Simulation summary

crystal; symmetry; case; functional; remark; ΔE vs. R3m order [meV atom⁻¹]
B2NP; Cm; -; PBE; -; -14.43
ordered AlP₀.₅As₀.₅; F4̄3m, #216; -; revPBE; -; 0.000
GaLiSe₂; P4̄m2, #115; Pm order with 67% unlike pairs; SevenNet-l3i5 (machine-learned potential); -; -88.03
CdHgS2; P-4m2; -; AM05; -; 1.511
CdRb₂SeSO₆; R3̄m, #166; R-3m order with 0% unlike pairs; PBEsol; -; 1.815
TaSSe; P2/m, #10; -; LDA; doubtful: it includes the strain energy of another functional's geometry; -8.106
In₃Sc₄N₇; R3̄m, #166; R-3m order with 14% unlike pairs; PBE; -; -8.301
Sc₄Y₃N₇; R3̄m, #166; R-3m order with 14% unlike pairs; r²SCAN; -; 1.419
Al₂NP; R3m, #160; Pm order with 50% unlike pairs; r²SCAN; doubtful: it includes the strain energy of another functional's geometry; 0.005
AlGaLi₂Ge₂; P4̄m2, #115; -; PET-OMat-S (machine-learned potential); -; 1.224
ordered Ga₀.₅Al₀.₅As; Ima2, #46; -; PET-MAD-S 1.6 (machine-learned potential); -; 0.277
ZnCd₃S₃Se; Imm2, #44; -; LDA; doubtful: it includes the strain energy of another functional's geometry; 1.535
ordered CdSe₀.₅Te₀.₅; P4̄m2, #115; -; PBEsol; -; -4.087
Sr₂SeSO₂; Cm, #8; -; vdW-DF-C09; doubtful: it includes the strain energy of another functional's geometry; -13.01
MoSiC₂; Pm, #6; Pm order with 50% unlike pairs; PET-OMAD-S (machine-learned potential); -; -2.205
PbSnSTe; P2/m; -; PBEsol; -; 3.212
ordered GeSe₀.₂₅S₀.₇₅; Pm, #6; -; r2SCAN+rVV10; doubtful: it includes the strain energy of another functional's geometry; -0.419
In₂ScYN₄; R3̄m, #166; R-3m order with 0% unlike pairs; PBEsol; -; 1.773
HfNbCN; C2; -; RPBE; doubtful: it includes the strain energy of another functional's geometry; -2.064
ordered ZnS₀.₅Se₀.₅; P4̄m2, #115; -; optB88-vdW; -; -2.825
GaB₃SbAs₃; Ima2, #46; Cm order with 42% unlike pairs; MACE-MPA-0 (machine-learned potential); -; 25.72